First-principles data

Within vdW-DF-cx, RhPt₃(11-20) (space group R-3m, No. 166) (4.1 Å film) is found to have a DOS within ~0.2 eV of E_F of 2.517 states/eV per atom.

Within HSE06, a (101)-oriented surface of CoGe₂ (cobalt digermanide) (space group I4/mcm, No. 140) (3.8 Å film) is found to have a DOS within ~0.2 eV of E_F of 0.474 states/eV per atom.